Task: estimate the HSE06 hybrid DFT result for HgZn4Se2Te3 (space group R3m) (+1.2% uniaxial strain along [11-20]).
Answer: theoretical minimum direct energy gap 0.619 eV

Task: estimate the N12 result for monoclinic Y2C3N6 (space group C2/m, monoclinic) (biaxially strained by +2.4% in the (001) plane, cell otherwise fixed).
Answer: theoretical minimum direct energy gap 2.705 eV

Q: What does GW (G0W0 from r2SCAN) give for Ge3Se4O2 (space group P1)?
A: The theoretical minimum direct energy gap is 2.869 eV.

Task: estimate the HSE06 hybrid DFT result for rhombohedral ordered Ga0.4Al0.6P0.6Sb0.4 (space group R3m, rhombohedral).
Answer: theoretical minimum direct energy gap 0.504 eV